First-principles data

* CuRhF<sub>6</sub> (space group R-3), Rh<sub>Cu</sub><sup>×</sup>, 32-atom cell: r2SCAN total magnetic moment per cell 6 μ_B, largest on-site spin moment 0.933 μ_B
* Ni3In2Se2 (space group R-3m), Al substituting for Ni, 1 in 12: HSE06 density of states within about 0.4 eV of the Fermi energy 0.266 states/eV per atom